First-principles data

With DFT-r2SCAN, we obtain for yttrium(II) oxide (YO) (Fm-3m, no. 225) a C44 of 65.72 GPa, a VRH Poisson's ratio of 0.260, a polycrystalline longitudinal sound velocity of 6.588 km/s, an aggregate shear-wave velocity VS of 3.752 km/s and a Debye temperature (elastic) of 517.8 K.
With EAM (force field), we obtain for intermetallic Ta3Ag2 (I4/mmm, no. 139) (remark: doubtful: it relaxed to a cell whose proportions differ from the given one's by over 8%) a C44 of 73.95 GPa, a VRH Poisson's ratio of 0.350, a polycrystalline longitudinal sound velocity of 3.818 km/s, an aggregate shear-wave velocity VS of 1.833 km/s and a Debye temperature (elastic) of 232.9 K.
With PET-OMAD-S (machine-learned potential), we obtain for vanadium tungsten silicide (VW4Si3) (I4/mcm, no. 140) a C44 of 114.0 GPa, a VRH Poisson's ratio of 0.284, a polycrystalline longitudinal sound velocity of 5.709 km/s, an aggregate shear-wave velocity VS of 3.137 km/s and a Debye temperature (elastic) of 433.6 K.
With SevenNet-l3i5+D3(BJ) (machine-learned potential), we obtain for Sr3Bi2O4Te2 (R-3m, no. 166) a C44 of 23.52 GPa, a VRH Poisson's ratio of 0.335, a polycrystalline longitudinal sound velocity of 3.713 km/s, an aggregate shear-wave velocity VS of 1.848 km/s and a Debye temperature (elastic) of 222.4 K.
Calculations on intermetallic Sc5Co4Cu (P4/mmm, no. 123) with SevenNet-0 (machine-learned potential) yield a C44 of 34.29 GPa, a VRH Poisson's ratio of 0.381, a polycrystalline longitudinal sound velocity of 5.546 km/s, an aggregate shear-wave velocity VS of 2.436 km/s and a Debye temperature (elastic) of 327.8 K.
With PET-OMat-S (machine-learned potential), we obtain for In5AgSeS7 (R3m, no. 160) a C44 of 15.60 GPa, a VRH Poisson's ratio of 0.358, a polycrystalline longitudinal sound velocity of 4.138 km/s, an aggregate shear-wave velocity VS of 1.948 km/s and a Debye temperature (elastic) of 225.7 K.
Calculations on BaAgTeF (P4/nmm, no. 129) with SevenNet-l3i5 (machine-learned potential) yield a C44 of 13.17 GPa, a VRH Poisson's ratio of 0.339, a polycrystalline longitudinal sound velocity of 2.983 km/s, an aggregate shear-wave velocity VS of 1.472 km/s and a Debye temperature (elastic) of 166.6 K.
Calculations on calcium tin telluride (CaSnTe2) (P4/mmm, no. 123) with PET-MAD-S 1.6 (machine-learned potential) yield a C44 of 15.44 GPa, a VRH Poisson's ratio of 0.253, a polycrystalline longitudinal sound velocity of 3.740 km/s, an aggregate shear-wave velocity VS of 2.151 km/s and a Debye temperature (elastic) of 223.2 K.
Calculations on cadmium rhodium cobalt carbide (CdRhCo2C) (P4/mmm, no. 123) with SevenNet-0 (machine-learned potential) yield a C44 of 38.06 GPa, a VRH Poisson's ratio of 0.344, a polycrystalline longitudinal sound velocity of 5.335 km/s, an aggregate shear-wave velocity VS of 2.601 km/s and a Debye temperature (elastic) of 379.2 K.
Calculations on CdZn2S2Se (R3m, no. 160) with PET-OMAD-S (machine-learned potential) yield a C44 of 21.59 GPa, a VRH Poisson's ratio of 0.327, a polycrystalline longitudinal sound velocity of 4.485 km/s, an aggregate shear-wave velocity VS of 2.273 km/s and a Debye temperature (elastic) of 270.9 K.
Calculations on intermetallic Gd2Cu2In (P4/mbm, no. 127) with MACE-MPA-0 (machine-learned potential) yield a C44 of 40.97 GPa, a VRH Poisson's ratio of 0.328, a polycrystalline longitudinal sound velocity of 3.528 km/s, an aggregate shear-wave velocity VS of 1.786 km/s and a Debye temperature (elastic) of 212.5 K.
With PET-OMat-S (machine-learned potential), we obtain for hafnium palladium antimonide (HfPdSb) (P-62m, no. 189) a C44 of 55.52 GPa, a VRH Poisson's ratio of 0.371, a polycrystalline longitudinal sound velocity of 3.946 km/s, an aggregate shear-wave velocity VS of 1.786 km/s and a Debye temperature (elastic) of 221.7 K.